[HSE06] Li2ZnSiS4 (C2): calculated VBM–CBM gap = 4.43 eV [experimental value: Li2ZnSiS4 (orthorhombic): band gap = 3.9 eV]
[TM] ordered OsSi0.75Ge0.25 (R3): strong optical absorption onset E_onset at 10 μm⁻¹ = 0.950 eV, reflectance at 589 nm = 47.09 %, 589 nm refractive index = 4.620, k at 589 nm = 1.828, 193 nm refractive index = 3.372, k at 193 nm = 2.564
[r2SCAN] Ba3Mg3Au6ZnCd2 (C2): heat of formation = -0.61 eV per atom
[GAM] ordered HfS1.5Te0.5, Sb_Te defect in a sheet, 1 of 6 replaced (remark: doubtful: it includes the strain energy of another functional's geometry): substitution energy E_sub = 1.19 eV
[HSE06+D3(BJ)] Sn3Pt2S10 (C2/m), As_S defect (site 1 of 5), 1 of 30 replaced (remark: doubtful: it includes the strain energy of another functional's geometry): substitution energy E_sub = 2.39 eV
[HSEsol] Ca2TaPt3Ge4 (P-4m2): DOS within ~0.4 eV of EF = 0.312 states/eV per atom
[PBEsol] Sn4AsTe7 (P-3m1): DOS within ~0.4 eV of EF = 0.451 states/eV per atom
[PBEsol] VFe2Pd6 (Fmmm) (remark: doubtful): volume = 13.7 Å³ per atom
[r2SCAN] half-Heusler ScNiBi (F-43m), Te substituting for Bi, 1 in 8: calculated width of the largest electronic gap close to EF = 0.299 eV, calculated energy gap between occupied and unoccupied states = 0.000 eV
[PBEsol] ordered Cs0.5K0.5CdP (P-3m1), V_P (q = 0) defect, supercell size: 24 atoms, reference: pure elements: energy of formation = 2.23 eV
[rVV10] Zr3TaS8 (R-3m): calculated VBM–CBM gap = 0.00 eV
[PBEsol] Hf2TaSi2, (100)-oriented film, ca. 14 Å thick, in the ordered crystal's own setting, outermost Hf sites occupied by Nb: DOS within ~0.2 eV of EF = 0.736 states/eV per atom
[MS1] Mg3Au2Zn2 (Cmmm), H_i (q = 0) defect, simulation box of 28 atoms (remark: doubtful): DOS within ~0.4 eV of EF = 0.247 states/eV per atom
[PET-MAD-S 1.6+D3(BJ) (machine-learned potential)] AgIn2SbTe2 (Cmc21): B0 = 35 GPa
[PBEsol] Pb7S3Se4 (C2/m): calculated energy gap between occupied and unoccupied states = 0.162 eV
[HSE06] ScCrO4 (I41/amd): highest spin moment of any atom = 0.863 μ_B
[HSE06] TiPt7 (I4/mmm), (100) surface plane, 9.7 Å thin film: workfunction = 5.23 eV
[r2SCAN-L] La2Pt2Mg (P4/mbm) (remark: doubtful: it includes the strain energy of another functional's geometry): heat of formation = -1.04 eV per atom
[r2SCAN+rVV10] TiRuRhAl (F-43m), (110) surface plane, 10.6 Å thin film: DOS within ~0.2 eV of EF = 0.470 states/eV per atom
[PET-OMat-S (machine-learned potential)] Sr2SnSe4 (Ama2), P_Se defect (4-fold site), 1 of 16 replaced: substitution energy E_sub = 2.24 eV
[PET-MAD-S 1.6 (machine-learned potential)] ZrPdTe4 (P-3m1), neutral Pd vacancy, 24-atom cell, from the pure elements (remark: doubtful: it includes the strain energy of another functional's geometry): energy of formation = 2.05 eV
[PBEsol] Ti6CN2 (P42/mnm), (001) surface, 9.1 Å film: E_surf = 2.97 J m⁻²
[PET-OMat-S (machine-learned potential)] Mo4Cr (I4/m): B0 = 240 GPa
[r2SCAN] ordered HgS0.4Te0.6 (I-4m2), I_S defect, 1 of 10 replaced (remark: doubtful): substitution energy E_sub = -0.36 eV